{"formula": "amorphous WO3 with 4.1 OH per nm² (a model of tungsten's native oxide)", "case": "(1-ethyl-1,4-cyclohexadiene)(ethylbenzene)ruthenium adsorbed, 1.46 nm² cell", "xc": "rev-vdW-DF2//r²SCAN+rVV10", "remark": "not checked against measurements; an electron probably moves on adsorption; crowded by its periodic images; may be too low, as electrons probably enter the slab's coarsely sampled conduction band; one patch of a glass that a learned potential made; the adsorbed molecule is an ion", "molecular adsorption energy (negative if bound) [eV]": -1.03}